We ran rVV10 on Zr$_3$SeTe$_5$ [P3m1] and found that its elastic modulus C$_{33}$ is 43.24 GPa, its elastic modulus C$_{44}$ is 14.02 GPa and its Hill-averaged Poisson ratio is 0.240.